When Mg5YLa2 (space group I4/mmm, No. 139) is calculated with r²SCAN, the magnetisation μ_0M is 0.020 T and the spin polarization at E_F is -1 %.
When CrTaGe (space group P-62m, No. 189) is calculated with r²SCAN, the magnetisation μ_0M is 0.59 T and the spin polarization at E_F is 54 %.
We ran r2SCAN+U on SrV3B4O12 (space group P1, No. 1) and found that its magnetisation μ_0M is 0.29 T.
When Co4TaZr (space group F-43m, No. 216) is calculated with r²SCAN, the magnetisation μ_0M is 0.72 T and the spin polarization at E_F is 45 %.
We ran r²SCAN on Al3AcEuO7 (space group P2_1, No. 4) and found that its magnetisation μ_0M is 0.49 T.
We ran r²SCAN on Eu3CeO6 (space group R-3, No. 148) and found that its magnetisation μ_0M is 1.34 T and its spin polarization at E_F is 100 %.
We ran r2SCAN+U on NiFe2V3P6O24 (space group P1, No. 1) and found that its magnetisation μ_0M is 0.082 T.
We ran r²SCAN on Ni15PtGe4 (space group P4/mmm) and found that its magnetisation μ_0M is 0.22 T and its spin polarization at E_F is -67 %.
When Cu2LuCeO2Te2 (space group P4mm, No. 99) is calculated with r²SCAN, the magnetisation μ_0M is 0.077 T.
When Co3Ni2Ir2 (space group C2/m) is calculated with r²SCAN, the magnetisation μ_0M is 1.17 T and the spin polarization at E_F is -56 %.
When CuSiF6 (space group P-1, No. 2) is calculated with r²SCAN, the magnetisation μ_0M is 0.13 T.
When Pt4Ni7Ta (space group P-1, No. 2) is calculated with r²SCAN, the magnetisation μ_0M is 0.35 T and the spin polarization at E_F is -54 %.
We ran r²SCAN on FeCoNiAl (space group F-43m) and found that its magnetisation μ_0M is 1.33 T and its spin polarization at E_F is -39 %.
We ran r2SCAN+U on CuInGaO4 (space group R3m) and found that its magnetisation μ_0M is 0.14 T.
When Ru2YBa3O9 (space group P-3m1, No. 164) is calculated with r²SCAN, the magnetisation μ_0M is 0.28 T and the spin polarization at E_F is -100 %.
We ran r²SCAN on VTi3S4 (space group P2/m, No. 10) and found that its magnetisation μ_0M is 0.085 T and its spin polarization at E_F is -6 %.
When UIBr6 (space group C2/m, No. 12) is calculated with r2SCAN+rVV10, the magnetisation μ_0M is 0.037 T.
When V3O7 (space group C2/c, No. 15) is calculated with r2SCAN+U, the magnetisation μ_0M is 0.095 T.
When UNaSb2S6 (space group R3, No. 146) is calculated with r2SCAN+rVV10, the magnetisation μ_0M is 0.045 T.
When NiPt3 (space group R-3m) is calculated with r²SCAN, the magnetisation μ_0M is 0.34 T and the spin polarization at E_F is 19 %.
When GaIn2Co2 (space group Immm, No. 71) is calculated with r²SCAN, the magnetisation μ_0M is 0.32 T and the spin polarization at E_F is -1 %.
When IrAg2NaCl8 (space group P2/m, No. 10) is calculated with r2SCAN+rVV10, the magnetisation μ_0M is 0.083 T and the spin polarization at E_F is -71 %.
When Cr4FeMgO8 (space group Cm, No. 8) is calculated with r2SCAN+U, the magnetisation μ_0M is 0.16 T.
When Ra2AmS6 (space group P42/nmc) is calculated with r2SCAN+rVV10, the magnetisation μ_0M is 0.24 T.